Calculated properties

Task: estimate the r2SCAN+rVV10 result for La2Mg9Sb8 (C2).
Answer: magnetic moment 0.00 μ_B/atom

Q: What does r²SCAN give for the nickel vanadium sulfide NiVS$_{2}$ (P2/c)?
A: The magnetic moment is 0.00 μ_B/atom.

Task: estimate the r²SCAN result for the sodium calcium gold oxide NaCa$_{2}$AuO$_{4}$ (P4/m).
Answer: magnetic moment 0.00 μ_B/atom

Task: estimate the r2SCAN+rVV10 result for LiAgIn2Se4 (I-4).
Answer: magnetic moment 0.00 μ_B/atom

Q: What does r2SCAN+rVV10 give for AgAuS (C2/c)?
A: The magnetic moment is 0.00 μ_B/atom.

Q: What does PBE give for the calcium holmium telluride CaHo$_{2}$Te$_{4}$ (R$\bar{3}$m) (remark: 4f moments left out)?
A: The magnetic moment is 0.00 μ_B/atom.

Q: What does r2SCAN+rVV10 give for P$_{2}$Se$_{6}$Sn (C2)?
A: The magnetic moment is 0.00 μ_B/atom.

Task: estimate the r2SCAN+rVV10 result for the thallium silver mercury telluride TlAgHgTe$_{2}$ (Cmc2$_{1}$).
Answer: magnetic moment 0.00 μ_B/atom

Task: estimate the r²SCAN result for Ge$_{2}$Ni$_{4}$Te$_{2}$Zr$_{3}$ (I$\bar{4}$2m).
Answer: magnetic moment 0.00 μ_B/atom

Task: estimate the PBE result for intermetallic BaAuPb (P$\bar{6}$2m).
Answer: magnetic moment 0.00 μ_B/atom

Q: What does r²SCAN give for La2MgO4 (P42/ncm)?
A: The magnetic moment is 0.00 μ_B/atom.

Task: estimate the r2SCAN+rVV10 result for La2AgInSe3S2 (Cmc21).
Answer: magnetic moment 0.00 μ_B/atom

Q: What does r2SCAN+rVV10 give for Y2Bi4Se9 (P-3m1)?
A: The magnetic moment is 0.00 μ_B/atom.

Task: estimate the r²SCAN result for the barium osmium technetium oxide Ba$_{3}$Os$_{2}$Tc$_{2}$O$_{12}$ (R$\bar{3}$m).
Answer: magnetic moment 0.00 μ_B/atom

Task: estimate the HSEsol result for the barium calcium magnesium phosphide Ba$_{2}$CaMg$_{3}$P$_{4}$ (P$\bar{4}$m2).
Answer: magnetic moment 0.00 μ_B/atom

Task: estimate the r2SCAN+rVV10 result for C$_{7}$Cl$_{5}$F$_{3}$ (Cm).
Answer: magnetic moment 0.00 μ_B/atom

Q: What does r²SCAN give for Sr2FeP2 (Ibam)?
A: The magnetic moment is 0.00 μ_B/atom.

Q: What does r2SCAN+U give for the cerium molybdenum oxide CeMo$_{2}$O$_{7}$ (P2$_{1}$/m)?
A: The magnetic moment is 0.00 μ_B/atom.

Q: What does PBE give for the lanthanum tin bromide La$_{5}$Sn$_{3}$Br (P6$_{3}$/mcm)?
A: The magnetic moment is 0.18 μ_B/atom.

Q: What does r²SCAN give for the zirconium copper phosphide Zr$_{5}$CuP$_{3}$ (P6$_{3}$/mcm)?
A: The magnetic moment is 0.00 μ_B/atom.

Task: estimate the r2SCAN+U result for FeTiOsO6 (P312).
Answer: magnetic moment 0.22 μ_B/atom

Q: What does r²SCAN give for the scandium uranium oxide ScUO$_{4}$ (I4/mcm) (remark: the magnetic order is undecided)?
A: The magnetic moment is 0.17 μ_B/atom.

Task: estimate the r2SCAN+U result for elpasolite CrF$_{6}$NaRb$_{2}$.
Answer: magnetic moment 0.30 μ_B/atom

Task: estimate the r2SCAN+rVV10 result for BaF2 (Cmc21).
Answer: magnetic moment 0.00 μ_B/atom

Task: estimate the r²SCAN result for intermetallic MnBe$_{5}$ (P$\bar{3}$m1).
Answer: magnetic moment 0.00 μ_B/atom

Q: What does PBE give for Pb2AuI7 (I212121)?
A: The magnetic moment is 0.00 μ_B/atom.

Q: What does r²SCAN give for the titanium iron cobalt germanide TiFeCo$_{4}$Ge$_{2}$ (R$\bar{3}$m)?
A: The magnetic moment is 1.00 μ_B/atom.

Task: estimate the PBE result for nickel oxide (Fm$\bar{3}$m).
Answer: magnetic moment 0.00 μ_B/atom

Q: What does r2SCAN+U give for the sodium nickel molybdenum fluoride NaNiMoF$_{6}$ (P4$_{2}$nm) (remark: the magnetic order is undecided)?
A: The magnetic moment is 0.11 μ_B/atom.

Task: estimate the r²SCAN result for CaPdPo (F-43m).
Answer: magnetic moment 0.00 μ_B/atom

Q: What does r2SCAN+rVV10 give for MgP$_{2}$PbS$_{6}$ (R3)?
A: The magnetic moment is 0.00 μ_B/atom.

Q: What does r²SCAN give for F$_{6}$KRbSi (P6$_{3}$mc)?
A: The magnetic moment is 0.00 μ_B/atom.